Simulation summary

Lithium replacing scandium (Li_Sc) in thortveitite (Sc₂Si₂O₇) (#12) (on 1 of 8 sublattice sites) was studied in r²SCAN, where its net spin moment of the cell equals 2 μB and its largest spin moment on one atom equals 0.535 μB. Within MACE-MPA-0 (machine-learned potential), Ni₂V₂O₇ (#15) (remark: not the ground state) is found to have a bulk modulus of 45 GPa. Within SCAN+rVV10, TiTaAl (#194) (remark: doubtful: it includes the strain energy of another functional's geometry) is found to have a formation energy of -0.33 eV/atom. a (0001)-oriented MoPt₃Ni₃ surface (#176) (8.6 Å slab) was studied in PBEsol, where its work function equals 5.41 eV. a (100)-oriented UAs₂ surface (#129) (5.9 Å slab) was studied in PBEsol, where its density of states within about 0.2 eV of the Fermi level equals 1.822 states/eV per atom, its spin polarisation near the Fermi level equals 85.00 % and its largest spin moment on one atom equals 1.783 μB. Within r²SCAN, a (101)-oriented IrPtSn₄ surface (#123) (3.7 Å slab) is found to have a surface energy of 0.78 J/m2. Within PBEsol, a (10-10)-oriented La₃NiIn₃Ge₂ surface (#189) (6.5 Å slab) is found to have a density of states within about 0.2 eV of the Fermi level of 0.563 states/eV per atom. A thin (100)-oriented layer of TiCo₂Al (thickness t ≈ 9 Å (ordered-cell indices), Ga substitution at the outermost Al sites) was studied in vdW-DF-C09, where its spin polarisation near the Fermi level equals -19.80 % and its largest spin moment on one atom equals 0.992 μB. Tantalum replacing vanadium (Ta_V) (site 2 of 2) in Mo₂V₂S₃Se₅ (#6) (on 1 of 4 sublattice sites) was studied in r2SCAN+D3(BJ), where its density of states within about 0.4 eV of the Fermi level equals 0.493 states/eV per atom. YMnVSi₂ (#119) was studied in PBEsol (remark: doubtful), where its density of states within about 0.2 eV of the Fermi level equals 0.652 states/eV per atom, its spin polarisation near the Fermi level equals 14.35 %, its shear modulus (Hill average) equals 40.85 GPa, its Young's modulus (Hill average) equals 111.1 GPa, its elastic constant C11 equals 147.6 GPa and its elastic constant C12 equals 127.8 GPa. Within PBEsol, germanium replacing bismuth (Ge_Bi) in mullite-type Bi₂Al₄O₉ (on 1 of 4 sublattice sites) (remark: doubtful) is found to have a computed widest gap near the Fermi level of 1.373 eV. Within PBEsol, lead replacing germanium (Pb_Ge) in A15 Nb₃Ge (#223) (on 1 of 8 sublattice sites) is found to have a substitution energy of 1.65 eV. a (11-20)-oriented Ni₂AuSn₄ surface (#166) (10.5 Å slab) was studied in BEEF-vdW, where its computed band gap equals 0.00 eV. a (11-20)-oriented Ru₂Ni₂Cu₃ surface (#160) (6.4 Å slab) was studied in HISS (remark: doubtful: it includes the strain energy of another functional's geometry), where its surface energy equals 0.99 J/m2. a (101)-oriented Zr₄AuAs surface (#124) (4.2 Å slab) was studied in PBEsol, where its density of states within about 0.2 eV of the Fermi level equals 1.121 states/eV per atom. Within PET-OMat-S (machine-learned potential), BiSb₇P₆Se₂ (#8) is found to have a shear modulus (Hill average) of 16.58 GPa, a Young's modulus (Hill average) of 42.83 GPa, a highest zone-centre vibration of the computed cell of 272.0 cm⁻¹, an energy of mixing from Bi4P3Se and Sb4P3Se in the Pm structure of 1.548 meV/atom, a Poisson's ratio (Hill average) of 0.291 and a longitudinal speed of sound in a polycrystal of 3.147 km/s.